First-principles data

| Formula | Symmetry | Method | Remark | Formation energy [eV/atom] |
|---|---|---|---|---|
| intermetallic Mg4Pt2Ag5Pd | No. 8 | hybrid DFT (HSE06) | doubtful: it includes the strain energy of another functional's geometry | -0.40 |
| intermetallic Ti3IrRh2 | No. 123 | MS-PBEl | doubtful: it includes the strain energy of another functional's geometry | -0.84 |
| intermetallic Cs3RbAg2Bi2 | No. 6 | hybrid DFT (HSE06) | - | -0.39 |
| intermetallic LaCuGa | No. 189 | DFT (r2SCAN) | - | -0.45 |